Simulation summary

## a-In-Ga-O (cation ratio In:Ga = 1:2), O atom (bonded to 3 In and 1 Ga; 3.24 Å from the defect) at interstitial H (charge +1; as a hydroxyl; nearest metals In at 2.5 Å, In at 2.5 Å, In at 2.7 Å, Ga at 2.7 Å and Ga at 2.7 Å)
LAK on r2SCAN geometries results
remark: such values missed their lab check; a learned potential made the glass
¹⁷O C_Q: -1.80 MHz

## dissociation of adsorbed SiH₃Cl into adsorbed SiH₃ and Cl on CH₂CHCH₂-precovered Ni/Si-terminated NiSi(111) (1.7 CH₂CHCH₂/nm²), 1.16 nm² cell
harmonic transition-state theory on optB88-vdW//rev-vdW-DF2 results
remark: the same calculation in rev-vdW-DF2 missed its lab check on clean surfaces' barriers
log₁₀ of the forward rate constant kf (s⁻¹) at 200 °C: 9.9
log₁₀ of the forward rate constant kf (s⁻¹) at 300 °C: 10.3
log₁₀ of the forward rate constant kf (s⁻¹) at 400 °C: 10.6
log10 of the reverse rate constant in s⁻¹ at 300 °C, per site at unit coverages: -2.3
base-10 logarithm of the reaction probability per incident gas molecule at 300 °C, if not blocked by the layer: -2.2

## Mo/o-HfO₂/Mo stack in short circuit ((001)-oriented Pca2_1 film, (110)-oriented metal), 8 cation planes thick, bcc Mo strained to fit the film, abrupt single-domain model, polarization counted from cubic fluorite, with 1/2 O removed for each outermost cation at its top interface, polarized toward the top interface, planes counted from the interface that the polarization points away from
r2SCAN+rVV10 results
remark: not checked against measurements
electronic density of states D(EF) in cation layer 7: 0.023 per eV per cation
electronic density of states D(EF) in cation layer 8: 0.30 per eV per cation

## ScAl intermetallic in Pm3̄m, freestanding 3.1 nm (110) film, 13 atomic layers
PBEsol on rescaled r2SCAN geometries results
remark: not checked against measurements
energy per atom relative to the bulk crystal at 0 K: 0.110 eV per atom
excess energy normalized by the nominal surface area at 0 K: 1.45 J m⁻²

## monoclinic hafnium(IV) oxide, defect pair of Hf-site Nb and the O self-interstitial, charge -2, spin 1/2, about C1 symmetry
r2SCAN on HSE06 geometries results
total hafnium spin population: 0.04 electrons
total niobium spin population: 0.76 electrons
total oxygen spin population: 0.20 electrons

## zero-bias junction of FE Hf₀.₅Zr₀.₅O₂(001) (Pca2_1) with O-terminated RuO₂(100) on both sides, 8 cation planes thick, ordered alloy, rutile RuO2 strained to fit the film, abrupt single-domain model, polarization counted from cubic fluorite, with 1/2 O removed and 1/2 N added for each outermost cation at its top interface
LDA on r2SCAN+rVV10 geometries results
remark: not checked against measurements; an electrode reconstructed; sensitive to spin
shift in the average of the top and bottom electron barriers on switching the polarization from down to up: 0.41 eV

## rutile germanium(IV) oxide in P4₂/mnm, Ge-site Hg, charge +1, spin 1/2, about D2h symmetry, nucleus: Ge with 6 O at 1.86 to 1.94 Å, 3.49 Å from the atom with the most spin, mean of 4 alike
PBEsol on HSE06 geometries results
remark: the isotropic part lacks core polarization
⁷³Ge isotropic HF parameter a: 0.20 MHz
b(⁷³Ge) (hyperfine tensor with A∥ = a + 2b): -0.06 MHz

## α-aluminum(III) oxide in R3̄c, defect pair of Al-site Zn and an Al vacancy, charge -1, spin 3/2, about C1 symmetry, nucleus: O with 3 Al at 1.82 to 2.01 Å and 1 Zn at 2.13 Å, 5.6 Å from the atom with the most spin
r2SCAN on HSE06 geometries results
remark: the ground state is unsure; in a test radical the isotropic part was over 25% off the all-electron value
isotropic part of the ¹⁷O hyperfine tensor: -9.21 MHz
anisotropic part b of the ¹⁷O hyperfine interaction (A∥ = a_iso + 2b): -6.08 MHz

## gaseous Y(allyl)3, name: tris(allyl)yttrium
ωB97M-V//ωB97X-D3(BJ) results
C 2p weight in the excess-electron MO of the relaxed anion: 44 %
Y 4d weight in the excess-electron MO of the relaxed anion: 33 %
Y 5s weight in the excess-electron MO of the relaxed anion: 8 %
fraction of the relaxed anion's excess-electron orbital outside the occupied free-atom shells: 12 %
RMS orbital radius of the additional electron in the relaxed negative ion: 2.4 Å

## hydroxylated rutile SnO₂(110) (4.7 terminal OH nm⁻², 4.7 bridging OH nm⁻²), reaction O-H* + SnH4 → O-SnH3* + H2 (first ligand exchange), 1.29 nm² cell
transition-state theory on r2SCAN+rVV10 results
remark: this method missed its lab check on barriers; sensitive to the slab's thickness
log10 of the reaction rate per free site in s⁻¹ from the gas at 1 Torr and 100 °C: -6.5
log10 of the reaction rate per free site in s⁻¹ from the gas at 1 Torr and 200 °C: -4.7
log10 of the reaction rate per free site in s⁻¹ from the gas at 1 Torr and 300 °C: -3.5
log10 of the reaction rate per free site in s⁻¹ from the gas at 1 Torr and 400 °C: -2.6
log10 k_ads→TS (k in s⁻¹) at 100 °C: 0.2
log10 k_ads→TS (k in s⁻¹) at 200 °C: 2.6

## gaseous 4-ClC6H4NH2, name: 4-chloroaniline
binary-encounter-Bethe (BEB) theory on G0W0 levels//ωB97X-D3(BJ) results
remark: this method missed its lab check
maximum total EI cross section: 19.8 Å²

## CdI2-type hafnium(IV) sulfide, Co interstitial
r2SCAN+rVV10 results
cobalt Bader net charge at a total defect charge of +2: 1.05 e
cobalt Bader net charge at a total defect charge of +1: 0.75 e
cobalt Bader net charge at a total defect charge of -1: 0.30 e

## TiN(111) with a complete NH monolayer at the would-be N positions, surface N atom (bonded to 3 Ti, and to Ti of the adsorbate; 0.1 Å above the adsorbate-free surface's top heavy atom) beside the adsorbed product of the step N-H* + Ti(OiPr)4 → N-Ti(OiPr)3* + iPrOH, coverage 1.08 per nm²
r2SCAN+rVV10 results
remark: an idealized termination; the product may have lower forms
shortest N–Ti bond length: 2.05 Å
d_max(N–Ti): 2.06 Å
bond length between surface N and adsorbate Ti: 1.87 Å

## BeO (beryllium monoxide) in P6₃mc, wurtzite structure, in tension along [10-10], other stresses relaxed
RPBE results
Cauchy stress at 13.8% tensile strain: 30.7 GPa
Cauchy stress at 15% tensile strain: -9.03 GPa

## HF₂⁻ attack with Si–N bond breaking at the SiF₂-NH site of a SiF₂NH(SiH₂NH)₃ ring cluster representing silicon nitride in aqueous medium, 3 further explicit waters, etchant at 1 mol/L, associative path
ωB97M-V/C-PCM//B3LYP-D4 results
remark: this method missed its lab check
free energy of the Si–O bond-forming transition state TS3 relative to the isolated reactants at 25 °C: 32.3 kJ/mol
Gibbs free energy of the fourth intermediate (adduct) relative to the separated reactants at 25 °C: 12.5 kJ/mol
Gibbs free energy of TS4 (Si–N cleavage and H transfer) relative to the separated reactants at 25 °C: 21.8 kJ/mol
ΔGPC relative to isolated reactants (T = 25 °C): -59.5 kJ/mol

## detachment of acac from SiH in SiHOC(CH₃)(CHC(CH₃)(O))* on Rh(100), with both fragments remaining adsorbed, acac: acetylacetonate
RPBE//rev-vdW-DF2 results
remark: the barrier may be too low, as DFT didn't follow the whole path
activation barrier relative to the adsorbed reactant: 0.21 eV

## CdTe:P (F-43m, N_P = 4.5×10²⁰ cm⁻³, 3.12% of Te sites), periodic array of neutral dopants, at the undoped r2SCAN+rVV10 lattice, no spin-orbit coupling
r2SCAN meta-GGA results
remark: the same calculation in HSE06 missed its lab check
ΔEBM (pristine host, rigid-band model, equal hole density): 0.247 eV
optical effective mass of the undoped host at the same hole concentration in the rigid-band approximation: 0.614 m_0
unscreened plasma energy of the undoped host in the rigid-band approximation at the same hole concentration: 1.01 eV

## BN (boron nitride) in F4̄3m, recoil event initiated on the nitrogen sublattice, bonded to 4 B, 184-atom cell at 0 K, kicked about 3° off [111], 68° from pointing at a bonded neighbour, on a line that passes 0.2 Å from the B atom 4.7 Å ahead, one trajectory after a recoil of 32.6 eV
PBEsol on r2SCAN geometries results
remark: not checked against measurements
stored energy of the relaxed damage: 13.91 eV

## cubic scandium sesquioxide in Ia3̄, Ag interstitial
DD-RSH-CAM results
remark: a lower state may be missing; the guest may have taken a host atom's site; less sure for a partly filled d or f shell; the host's gap may be too wide; this method missed its lab check
(+1/-1) transition level above the valence band: 5.61 eV
(+1/-1) transition level below the conduction band: 1.66 eV

## beryllium- and tin-codoped wurtzite AlN, with 12.5% and 12.5% of cation sites occupied, respectively, stress-free, one quasi-random Al36Be6Sn6N48 cell, uniform polarization reversal through the layered hexagonal structure
r2SCAN+rVV10 results
average anion displacement during polarization switching, measured against the cations: 1.187 Å
path-averaged dynamical charge of the anion: -2.97 e

## W/o-ZrO₂/W stack in short circuit ((001)-oriented Pca2_1 film, (110)-oriented metal), 8 cation planes thick, bcc W strained to fit the film, abrupt single-domain model, polarization counted from cubic fluorite, with 1/2 O removed and 1/2 F added for each outermost cation at its top interface, polarized toward the top interface
TASK on r2SCAN+rVV10 geometries results
remark: the same calculation in HSE06 missed its lab check
electron barrier Φe at the interface with negative bound polarization charge: 1.88 eV
electron Schottky barrier height with polarization pointing toward the interface: 1.86 eV
Φp (P pointing away from the interface): 3.24 eV
hole SBH at the interface on the head side of the polarization vector: 3.26 eV

## OH-terminated m-ZrO₂(1̄11) (4.5 bridging OH nm⁻²), C atom (bonded to 2 H, C and Al, and to Zr of the surface) of intact adsorbed AlEt3, coverage 0.75 per nm²
HSE06 ΔSCF on r2SCAN+rVV10 geometries results
remark: not checked against measurements; a bond of the surface opens
XPS chemical shift of C 1s with respect to C bound to 2 H, C and Al in gaseous triethylaluminium: -1.20 eV

## clean (101̄0)-oriented AlN surface, reaction Si2H6(g) → SiH3* + SiH3* (dissociative adsorption; SiH3 goes to the N atom and SiH3 to the Al atom) at two bonded surface atoms (bare Al and bare N), 1.23 nm² cell
r2SCAN+rVV10 results
remark: not checked against measurements; other bonds change too
ΔE from reactants at infinite separation to product: -2.79 eV

## diffusion of the Si self-interstitial along the (211) twin boundary in C11b WSi2
GGA-PBEsol results
remark: not checked against measurements
migration barrier in the easiest direction minus the bulk's, plus the segregation energy: -3.38 eV

## a-Ga-Zn-O (cation ratio Ga:Zn = 5:1), O atom (bonded to 3 Ga; 3.56 Å from the defect) at an O vacancy (charge +2; the missing O was bonded to 3 Ga; nearest metals Ga at 1.8 Å, Ga at 1.9 Å, Ga at 2.6 Å, Ga at 3.2 Å and Ga at 3.3 Å)
r2SCAN meta-GGA results
remark: such values missed their lab check; a learned potential made the glass; includes a lasting rearrangement of the glass
¹⁷O C_Q: 5.76 MHz
ηQ: 0.23

## reaction in which H₂O₂ in water oxidizes the aluminum–nitrogen bond of the AlN model cluster AlCl₂(H₂O)-NH₂, 3 further explicit waters, etchant at 1 mol/L, multistep oxidation
LC-ωPBE-D3(BJ)/SMD//B3LYP-D4 results
remark: this method missed its lab check; B3LYP-D4 and ωB97M-V disagree, so the saddle may be misplaced; the metal has fewer neighbors than in many solids, so may react far more easily than its film; the metal may hold too few waters; ωB97M-V's barriers on metals are below measured ones
Gibbs free energy barrier at 25 °C (largest rise from the reactants or any preceding minimum): 187.4 kJ/mol
log10 of the per-bond transition state theory rate in s⁻¹ at 25 °C in 1 M etchant: -20.0

## GaAs (gallium monoarsenide), defect pair of Ga-site Sn and an As vacancy, charge +1, spin 1/2, about Cs symmetry, nucleus: Ga with 4 As at 2.45 to 2.46 Å, 4.13 Å from the atom with the most spin, mean of 2 alike
PBEsol on HSE06 geometries results
remark: this charge is never the stable one; the isotropic part lacks core polarization
⁶⁹Ga isotropic hyperfine coupling: 126 MHz
dipolar hyperfine coupling T(⁶⁹Ga) (A∥ = A_iso + 2T): 5.19 MHz

## Si(100)(2×1) with two Cl atoms per dimer (one on each Si), etch step (*Si)2(*SiCl)SiCl + CF3(g) → (*Si)2SiCl(CF3) + *SiCl• (CF3• breaking the Si-Si dimer bond), 1.18 nm² cell
r2SCAN+rVV10 results
change in zero-point energy from the adsorbed reactant to the transition state: 0.01 eV
ΔZPE (separated reactants → TS): 0.01 eV
zero-point vibrational energy (ZPVE) correction to the pre-reaction adsorption energy: 0 eV
zero-point energy correction to the reaction energy relative to the separated reactants: 0.05 eV

## ordered Hf₀.₅Zr₀.₅O₂ in Pc, defect pair of Hf-site Sc and Zr-site Y, polar orthorhombic phase, Hf and Zr in alternate (001) planes, charge -1, spin 1/2, about C1 symmetry, nucleus: Hf with 7 O at 2.04 to 2.22 Å, 2.17 Å from the atom with the most spin
r2SCAN on HSE06 geometries results
remark: this charge is never the stable one
net spin within the atom's Voronoi cell: -0.015 electrons

## interstitial nitrogen at the coincidence interface joining Si-terminated CoSi₂(111) and Ta-terminated WC-type TaN(0001), one solute atom per 0.86 nm², matched at 7:12 surface cells, rotated by 10.9°, TaN strained by -2.2% and -2.2%
r2SCAN meta-GGA results
remark: not checked against measurements; an idealized interface, with no sites tried inside the TaN
segregation energy from its most stable form, which pushes one Co off its site into an interstice, in bulk CoSi2 (negative if bound) (most stable site): -2.24 eV

## gaseous IrClBr2, name: dibromochloroiridium
binary-encounter-Bethe (BEB) theory on G0W0 levels//ωB97X-D3(BJ) results
remark: not checked against measurements
ionization rate constant Kiz for Maxwellian electrons at Te = 2 eV: 6e-16 m³/s
ionization rate constant Kiz for Maxwellian electrons at Te = 3 eV: 4.8e-15 m³/s
ionization rate constant Kiz for Maxwellian electrons at Te = 5 eV: 3e-14 m³/s
ionization rate constant Kiz for Maxwellian electrons at Te = 10 eV: 1.4e-13 m³/s

## pristine (110) facet of Mo, ordered monolayer of the alcohol C8H18O (R-OH → RO* + ½ H2, R = octyl)
optB88-vdW on rev-vdW-DF2 geometries results
remark: this kind of calculation missed its lab check
most stable coverage by energy per molecule (among 3.58, 4.09 and 4.77): 3.58 molecules/nm²